Computed values

r²SCAN+rVV10 gives Cl₂HfI₄Tl₂ [C2/m] an effective mass of electrons of 1.00 m_0.
DFT (r2SCAN) predicts that InLi₂O₄Rh [P2/m] has an effective mass of electrons of 1.00 m_0.
r²SCAN+rVV10 gives Ag₂BaBr₄ [I4̄2d] an effective mass of electrons of 0.34 m_0.
r²SCAN+rVV10 gives LiCrP2Se6 [C2] an effective mass of electrons of 2.60 m_0.
r²SCAN+rVV10 predicts that Na2ZrBr6 [P-31m] has an effective mass of electrons of 4.60 m_0.
DFT (r2SCAN) predicts that BaBeO₂ [P3₁21] has an effective mass of electrons of 2.40 m_0.
r²SCAN+rVV10 gives Br₆K₅Rb [C2/m] an effective mass of electrons of 0.39 m_0.
r²SCAN+U predicts that elpasolite CeCs₂F₆K has an effective mass of electrons of 5.00 m_0.
DFT (r2SCAN) predicts that SrCu2(BO3)2 [I-42m] has an effective mass of electrons of 3.60 m_0.
r²SCAN+U predicts that Cs2KCrF6 [Fm-3m] has an effective mass of electrons of 4.80 m_0.
r²SCAN+U predicts that CoO₆RbTe [P312] has an effective mass of electrons of 7.60 m_0.
r²SCAN+rVV10 gives C₄H₆N₄ [C2/c] an effective mass of electrons of 3.50 m_0.